## MgYCuAs2 (space group #156)
DFT (PBEsol) results
bulk modulus B0: 76 GPa

## NiGe2 (space group #58)
HISS results
average volume per atom: 14.9 Å³ per atom

## rock salt PbSe
PET-MAD-S 1.6 (machine-learned potential) results
vL (polycrystal): 3.094 km/s
isotropic aggregate VS: 1.655 km/s
Debye characteristic temperature from elastic data: 178.0 K
experiment: longitudinal speed of sound = 3220 m/s (NaCl type), transverse speed of sound = 1750 m/s (300 K, ultrasonic pulse-echo), Debye temperature = 138 K (200 K, calorimetric)

## SnGeO4 (space group #65), 1/1 superlattice
DFT (r2SCAN) results
G_VRH: 118.9 GPa
modulus of elasticity (Hill average): 304.3 GPa
ν (Hill average): 0.280
vL (polycrystal): 7.679 km/s
isotropic aggregate VS: 4.246 km/s
Debye characteristic temperature from elastic data: 638.9 K

## B2AsP (space group #115), 3/3 superlattice
DFT (r2SCAN) results
electron band mass: 0.33 m₀

## UCuP2 (space group P4/nmm)
PET-OMat-S (machine-learned potential) results
stiffness matrix element C44: 71.66 GPa
highest Γ-point phonon frequency of the simulation cell: 349.1 1/cm
ν (Hill average): 0.264
vL (polycrystal): 4.657 km/s
isotropic aggregate VS: 2.637 km/s
Debye characteristic temperature from elastic data: 342.3 K

## SnHgSe2, 2D sheet
PBEsol+D3 results
calculated Eg: 0.38 eV

## LuHBr2 (space group #194)
MS0 results
remark: doubtful: it includes the strain energy of another functional's geometry
formation enthalpy: -1.60 eV per atom